LaPdZnPb2 (space group I-4m2) was studied in GGA-PBEsol (remark: without LO-TO splitting), where its highest Γ-point phonon frequency equals 159 cm-1.